First-principles data

We ran RPBE//r2SCAN+rVV10 on the etch step SF6(g) → 3 F (each on 1 Hf) + SF3 (near the surface, with no covalent bond to it), where the SF3 is held as a cation (SF6 breaking its S-F bond) on bare monoclinic HfO2(-111) (1.31 nm² cell) (remark: not checked against measurements; its electronic state is in doubt; the path was followed in a higher electronic state) and found that its reaction energy from the separated reactants to the product is 0.10 eV. When Si(111), with one H on each top Si atom, after adsorbing 6.9 H per nm² (1.15 nm² cell) is calculated with r2SCAN+rVV10 (remark: a rebuilt layer, which a real surface needn't reach; from a provisional projection), the average back-bond ICOHP to Si before surface modification (bonds that stay intact, surface Si that receives 1 added H) is -5.54 eV and the average back-bond ICOHP to Si after surface modification (unbroken bonds, surface Si with 1 added H) is -5.63 eV. When bromine-doped phosphorene, bromine on the phosphorus site, free-standing monolayer is calculated with rev-vdW-DF2 (remark: such values missed their lab check), the transition level ε(0/1−) measured from the VBM is 1.16 eV, the transition level ε(0/1−) measured down from the CBM is -0.37 eV and the Fermi-level position of the 0/-1 charge-state transition, with the vacuum level as zero is -4.00 eV. We ran ωB97M(2)//PBE0-D3(BJ) on the gas-phase reaction Al(CH3CH(CH2)CH3)2(N(CH3)2) → Al(CH3CH(CH2)CH3)(CH3CHCH2)(N(CH3)2) + CH3 (remark: not checked against measurements) and found that its 298 K enthalpy of reaction is 344.3 kJ mol⁻¹. When the reaction Co(tmeda)Cl* → CoCl* + tmeda* on Co/Si-terminated CoSi(100) precovered with 15.4 Si per nm² (1.56 nm² cell, tmeda: tetramethylethylenediamine) is calculated with harmonic transition-state theory on r2SCAN+rVV10//rev-vdW-DF2 (remark: the same calculation in rev-vdW-DF2 missed its lab check on clean surfaces' barriers; the surface itself rearranges; an adsorbed state may be short-lived; the saddle has no imaginary mode on a rigid slab; the layer is metastable; a lower path, on which other bonds change too, may exist; DFT didn't follow the whole path; the saddle is mainly another motion than the bond's breaking; the slab's lower magnetic state isn't used), the log10 of the rate constant of the forward reaction in s⁻¹ at 200 °C is 1.0, the log10 of the rate constant of the forward reaction in s⁻¹ at 300 °C is 3.3 and the log10 of the rate constant of the forward reaction in s⁻¹ at 400 °C is 5.0. We ran r2SCAN on r2SCAN+rVV10 geometries on a C atom (bonded to 3 H, and to 3 Ru of the surface) of intact adsorbed CH3 on Ru(0001)-(2×2) with 0.25 ML of O in hcp sites (adsorption density 0.99 nm⁻²) and found that its atoms-in-molecules (AIM) charge on C in the ground state is -0.43 e, its atoms-in-molecules (AIM) charge on C with the core vacancy present and its charge counted is -1.17 e and its gain in QTAIM electron population of the adsorbate due to the core hole (exaggerates the charge transfer) is 0.68. When the gas-phase reaction Zr(NEt2)4 + HF → ZrF(NEt2)3 + HNEt2 is calculated with r2SCAN-D4//PBE0-D3(BJ) (remark: not checked against measurements), the molar enthalpy of reaction, Δ_rH_m, at 298 K is -136.9 kJ mol⁻¹. We ran scalar-relativistic r2SCAN on the Zn–Zr pair (neutral atoms, isolated) (lowest electronic state found, unrestricted calculation) and found that its ⟨S²⟩ value at R = 0.3 Å is 2.00, its ⟨S²⟩ value at R = 0.35 Å is 2.01, its ⟨S²⟩ value at R = 0.4 Å is 2.01, its ⟨S²⟩ value at R = 0.45 Å is 2.01, its ⟨S²⟩ value at R = 0.5 Å is 2.02 and its ⟨S²⟩ value at R = 0.6 Å is 6.03. We ran ωB97M-V//ωB97X-D3(BJ) on gas-phase negative ion formation via e⁻ + SbHF2 → SbF2 + H⁻ (remark: not checked against measurements) and found that its thermodynamic threshold (T = 0 K) is 1.90 eV. We ran RPBE//rev-vdW-DF2 on the reaction RhCl3* + Zn* → RhCl2* + ZnCl* on Rh(111) (remark: this method puts whole depositions too far uphill) and found that its ΔrE for separately adsorbed species is -0.55 eV. We ran optB88-vdW//r2SCAN+rVV10 on the reaction [C2H6N]* + Ru(dmbd)(CO)3 → [C2H6N]Ru(dmbd)(CO)2* + CO (Ru(dmbd)(CO)3 = tricarbonyl(2,3-dimethylbutadiene)ruthenium) at a full inhibitor layer of bis(dimethylamino)dimethylsilane (bound by SiMe2(NMe2)2 → SiC4H12N* + C2H6N*; 1.1 per nm²) on bare TiN(100) (1.78 nm² cell) (remark: not checked against measurements; its electronic state is in doubt) and found that its ΔE_rxn (separated reactants → adsorbed products) is 0.46 eV. We ran HSE06-D3(BJ)//r2SCAN+rVV10 on the reaction Al* + F* + C2H6(g) → Al(C2H5)* + HF(g) at a top Al atom (originally bonded to 4 F and 2 O) on non-crystalline AlOF (reconstructed surface, 1.39 nm² cell) (remark: not checked against measurements; one site of one small amorphous model) and found that its reaction energy of the ligand's uptake is 2.01 eV. When an O atom (in H3O4Ru; bonded to H and Ru, and to Si of the surface; O-Ru 2.25 Å, O-surface Si 1.70 Å) of reacted RuO4 (split into ORu (on C and Si) and 3 × OH (with H from the slab, on Si)) on H/4H-SiC(0001) (1 ML, atop Si) (adsorption density 1.02 nm⁻²) is calculated with r2SCAN+rVV10 (remark: other products may be lower), the bonded O–H distance is 0.96 Å and the vertical offset Δz from the highest non-H atom of the pre-adsorption surface is 1.6 Å. When a single Rh adatom on Cu(110) is calculated with GGA-PBEsol (remark: the same calculation in r2SCAN+rVV10 missed its lab check on barriers), the lowest hopping diffusion barrier is 0.439 eV, the Ed (hopping, second easiest direction) is 2.184 eV and the exchange-mechanism migration barrier of the adatom at the surface is 0.364 eV. We ran B2GP-PLYP-D3(BJ)//ωB97X-D3(BJ) on gaseous ReBr5 (name: rhenium pentabromide) (remark: the singlet is spin-contaminated, so the true gap is probably about twice this) and found that its S–T gap E_singlet − E_triplet (without ZPVE) is 0.26 eV. We ran r2SCAN meta-GGA on an O atom (bonded to 2 Ga and 1 Zn at 1.84 to 1.95 Å) in amorphous oxide with a metal composition of In:Ga:Zn = 1:1:2 (pristine, quenched model 5) (remark: such values missed their lab check; a learned potential made the glass) and found that its ¹⁷O quadrupole coupling constant (C_Q) is 5.14 MHz and its quadrupolar asymmetry parameter ηQ is 0.08. When an O atom (bonded to 3 In and 1 Zn; to 2 In and 2 Zn without the defect; 3.20 Å from the defect) at interstitial H (charge +1; as a hydroxyl; nearest metals Zn at 2.4 Å, Zn at 2.4 Å, In at 2.7 Å, In at 2.8 Å and In at 2.8 Å) in amorphous In-Ga-Zn oxide (In:Ga:Zn = 2:1:3) is calculated with r2SCAN meta-GGA (remark: not checked against measurements; a learned potential made the glass; without the cell's charged background, about 0.2 eV higher per unit of positive charge; with the core hole its sign may differ), the initial-state chemical shift of the O 1s binding energy from its mean in the defect-free film is -0.55 eV and the initial-state ΔBE(O 1s) vs. the same atom without the defect is -0.19 eV. We ran PBEsol ΔSCF on r2SCAN+rVV10 geometries on an N atom (in F5H5HfN3W; bonded to 2 H and Hf) of the adsorbed product of the step Hf-N-H* + WF6 → Hf-N-WF5* + HF (earlier: HfCl4 binds at N-H and loses Cl as HCl, then NH3 replaces the grafted group's Cl with NH2, releasing HCl (three times)) on (0001)-oriented β-Si3N4 with surface concentrations of 6.0 × 10¹⁴ NH2/cm² and 6.0 × 10¹⁴ NH/cm² (adsorption density 0.67 nm⁻²) (remark: its lab check passed, but had no case like this; the product may have lower forms) and found that its N 1s XPS peak position on a binding-energy scale zeroed at the adsorbate-free surface's vacuum level and calibrated with one measured line is 401.13 eV and its XPS chemical shift of N 1s from the substrate component is 0.58 eV. We ran rev-vdW-DF2 on the sublimation Ga2(C5H9O2)2(Et)4(s) → Ga2(C5H9O2)2(Et)4(g) (C5H9O2 has SMILES [O-]CC1CCCO1) (hypothetical P21/c molecular crystal with 4 formula units in the primitive cell, packing taken from the Al analog) (remark: this method missed its lab check on differences between like compounds; this functional's sublimation energies depend on the pseudopotentials) and found that its static energy of sublimation ΔE_sub, phonons and molecular vibrations excluded is 134.5 kJ mol⁻¹, its sublimation enthalpy at 298 K from the static energy with a −2RT correction is 129.5 kJ mol⁻¹, its cohesive energy of the crystal relative to unrelaxed molecules is 147.3 kJ mol⁻¹ and its ΔE_relax (isolated molecule, crystal geometry → optimized geometry) is -12.9 kJ mol⁻¹. We ran CCSD(T)//ωB97X-D3(BJ) on gas-phase negative ion formation via e⁻ + RuF3(OH) → RuF2(OH) + F⁻ (remark: not checked against measurements; a ground state's spin is unsure) and found that its thermodynamic threshold (T = 0 K) is 0.16 eV. When the nearest metal to an H on metal at interstitial H (charge -1) in amorphous oxide with a metal composition of In:Ga:Zn = 1:3:2 is calculated with HSE06 on r2SCAN geometries (remark: such values missed their lab check, which had only other elements; a learned potential made the glass; some sites include a lasting rearrangement of the glass; most sites probably have a lower form), the absolute value of C_Q(¹¹⁵In), averaged over 4 In-occupied sites is 271 MHz, the magnitude of the ¹¹⁵In NQCC C_Q, lowest of 4 In-occupied sites is 83 MHz, the maximum magnitude of the ¹¹⁵In quadrupolar coupling constant C_Q over 4 In sites is 400 MHz and the 1σ width of the distribution of indium-115 quadrupolar coupling (C_Q) magnitudes over 4 In sites is 136 MHz. We ran ωB97X-D3(BJ) on the reactant complex of the gas-phase reaction HfCpCl3 + cyclo[NHSiH2NHSiH2] → Hf(NHSiH2NHSiH2(cyclo[CHCHCHCHCH]))Cl3 (singlet; second reactant: a molecular model of a silazane ring of two Si; surface modeled: silicon nitride) and found that its d(Hf–C) for the bond broken by the reaction is 2.46 Å, its bond order (Mayer) of the Hf–C bond broken on going from reactants to products is 1.88, its d(Si–N) for the bond broken by the reaction is 1.79 Å, its bond order (Mayer) of the Si–N bond broken on going from reactants to products is 0.88, its Hf–N distance (bond formed in the reaction) is 2.32 Å and its Mayer bond order of the new Hf–N bond made by the reaction is 0.45. When HfCl4 adsorbed on a full inhibitor layer of aniline (bound by aniline → aniline*; 1.8 per nm²), less one molecule per cell, on Pt (111), bare (supercell area of 1.67 nm²) is calculated with transition-state theory on rev-vdW-DF2//r2SCAN+rVV10 (remark: not checked against measurements; with estimated vibrations), the activation energy of non-dissociative desorption at 250 °C (Arrhenius) is 2.16 eV, the log10 of the rate constant for non-dissociative desorption in s⁻¹ at 150 °C is -8.6, the log10 of the rate constant for non-dissociative desorption in s⁻¹ at 250 °C is -3.6 and the log10 of the rate constant for non-dissociative desorption in s⁻¹ at 350 °C is -0.3. We ran LC-ωPBE-D3(BJ)/SMD//B3LYP-D4 on the aqueous cleavage of the Si-Si bond of Si(OH)-Si at a corner of a ten-atom cage cut from silicon and capped with H, as on a (111) face (a cluster model of silicon) by water (+3 explicit H2O, pure H2O, associative) (remark: this method missed its lab check; in ωB97M-V/SMD it lies below a neighboring minimum, so is no barrier from that side) and found that its ΔG‡ of TS3 (step with 2 H transfers) with respect to the separated reactants at 25 °C is 115.6 kJ mol⁻¹. We ran ωB97M-V//ωB97X-D3(BJ) on the gas-phase dissociation Al(tBu)Cl2⁺ → AlCl2⁺ + tBu (remark: not checked against measurements) and found that its dissociation energy (T = 0 K) is 2.16 eV. We ran HSE06 hybrid DFT on Mo on B's site in h-BN (P63/mmc) and found that its maximum stable charge state, q_max is 2 e. When gaseous SiMe3(iBu) (name: isobutyltrimethylsilane) is calculated with binary-encounter-Bethe (BEB) theory on Hartree-Fock orbitals with an ωB97M-V threshold (remark: not checked against measurements), the kiz (Maxwellian, Te = 2 eV) is 3.5e-16 m³/s, the kiz (Maxwellian, Te = 3 eV) is 3.4e-15 m³/s, the kiz (Maxwellian, Te = 5 eV) is 2.5e-14 m³/s and the kiz (Maxwellian, Te = 10 eV) is 1.5e-13 m³/s. When W_5 on clean α-Al2O3(0001) (lowest-energy structure found, unreacted with the surface) is calculated with r2SCAN+rVV10 (remark: this method missed its lab check), the Eb = [n E_adatom/slab − E_cluster/slab − (n − 1) E_slab]/n is 2.95 eV, the detachment energy of one atom to an isolated adatom is 3.79 eV, the energy per atom relative to the bulk metal is 3.15 eV, the cluster binding energy per atom with respect to atoms in vacuum (> 0 if bound) is 5.20 eV and the E_frag (3 + 2 atoms, fragments adsorbed) is 4.91 eV. When hexagonal lutetium rhodium boride LuRh3B2 (P6/mmm, no. 191) (r²SCAN geometry) is calculated with GGA-PBEsol, the ⟨vF⟩ is 6.02 ×10⁵ m/s. When the reaction CH3CH(CH3)N* → CH3C(CH3)N* + H* on Al/Ni-terminated NiAl(110) is calculated with optB88-vdW//rev-vdW-DF2 (remark: not checked against measurements), the ΔrE for separately adsorbed species is 0.37 eV. We ran HSE06 on r2SCAN geometries on an O atom (bonded to 3 In and 1 Ga; 3.75 Å from the defect) at an O vacancy holding one H (charge -1; as H on metal; the missing O was bonded to 2 In, 1 Ga and 1 Zn; nearest metals Zn at 1.8 Å, In at 1.8 Å, Zn at 2.5 Å, In at 2.7 Å and In at 3.5 Å) in amorphous oxide with a metal composition of In:Ga:Zn = 4:1:1 (remark: such values missed their lab check; a learned potential made the glass; it may ionize in a larger cell; metals trap two of the electrons, and in HSE06 such forms are almost never as stable as charge +1) and found that its ¹⁷O quadrupole coupling constant (C_Q) is -3.56 MHz. We ran B2GP-PLYP-D3(BJ)//ωB97X-D3(BJ) on the gas-phase reaction e + CHF2Br → CF2Br + H⁺ + 2e (remark: this method's mean absolute error is over its lab check's limit) and found that its thermodynamic threshold (T = 0 K) is 17.75 eV.